Q: What does r2SCAN+rVV10 give for the (001) surface of K2Na2Bi2Si2O7(CO3)2 (C2) (against: Si)?
A: The semilocal ionisation energy is 4.45 eV and the semilocal electron affinity is 0.79 eV.

Task: estimate the r2SCAN+rVV10 result for the (11-2) surface of MgNiIn4Al4F30 (P-1) (remark: about 0.9 eV more on a face of like energy).
Answer: semilocal ionisation energy 9.86 eV and semilocal electron affinity 8.05 eV

Q: What does DFT (r2SCAN) give for the (001) surface plane of orthorhombic dibarium silicate (No. 62)?
A: The semilocal ionisation energy is 4.33 eV and the semilocal electron affinity is -1.07 eV.

Q: What does r2SCAN+rVV10 give for the (0001) surface plane of Sr<sub>2</sub>TeBr<sub>2</sub> (No. 164)?
A: The semilocal ionisation energy is 6.10 eV and the semilocal electron affinity is 2.80 eV.

Task: estimate the r2SCAN+rVV10 result for the (01-12) surface plane of HgOS (No. 166) (remark: a learned potential puts a cut that couldn't be used 0.06 J/m² lower; the crystal distorts in a learned potential).
Answer: semilocal ionisation energy 6.78 eV and semilocal electron affinity 4.89 eV

Task: estimate the r2SCAN+rVV10 result for the (010) surface of Mo3O8(NO3)2 (Imm2).
Answer: semilocal ionisation energy 8.70 eV and semilocal electron affinity 6.41 eV

Q: What does DFT (r2SCAN) give for the (001) surface plane of strontium zirconium oxide Sr<sub>3</sub>Zr<sub>2</sub>O<sub>7</sub> (No. 139)?
A: The semilocal ionisation energy is 4.52 eV and the semilocal electron affinity is 0.73 eV.

Task: estimate the DFT (r2SCAN) result for the (010) surface of CaAlSiN3 (Cc).
Answer: semilocal ionisation energy 4.99 eV and semilocal electron affinity 1.17 eV

Task: estimate the r2SCAN+rVV10 result for the (100) surface plane of SnTeO<sub>4</sub>F<sub>2</sub> (No. 14) (remark: about 2.7 eV less on a face of like energy).
Answer: semilocal ionisation energy 9.75 eV and semilocal electron affinity 8.11 eV

Q: What does DFT (r2SCAN) give for the (110) surface plane of BaSrAl<sub>2</sub>Ge<sub>2</sub>N<sub>6</sub> (No. 26) (remark: about 0.9 eV more on a face of like energy)?
A: The semilocal ionisation energy is 2.66 eV and the semilocal electron affinity is 0.08 eV.

Q: What does r2SCAN+rVV10 give for the (100) surface plane of Li<sub>2</sub>CaSiS<sub>4</sub> (No. 121)?
A: The semilocal ionisation energy is 6.79 eV and the semilocal electron affinity is 3.75 eV.

Task: estimate the r2SCAN+rVV10 result for the (100) surface plane of SnMoO<sub>4</sub>F<sub>2</sub> (No. 2).
Answer: semilocal ionisation energy 9.52 eV and semilocal electron affinity 6.26 eV

Q: What does r2SCAN+rVV10 give for the (100) surface plane of cadmium zinc oxide CdZn<sub>3</sub>O<sub>4</sub> (No. 4)?
A: The semilocal ionisation energy is 6.00 eV and the semilocal electron affinity is 5.24 eV.

Task: estimate the r2SCAN+rVV10 result for the (0001) surface plane of lithium vanadium chloride Li<sub>2</sub>VCl<sub>6</sub> (No. 148).
Answer: semilocal ionisation energy 7.32 eV and semilocal electron affinity 6.84 eV

Q: What does r2SCAN+rVV10 give for the (112) surface plane of yttrium bismuth oxide YBiO<sub>4</sub> (No. 88) (atoms: as cut)?
A: The semilocal ionisation energy is 8.59 eV and the semilocal electron affinity is 6.92 eV.

Q: What does r2SCAN+rVV10 give for the (001) surface of CsCaSb (P4/nmm)?
A: The semilocal ionisation energy is 2.48 eV and the semilocal electron affinity is 0.45 eV.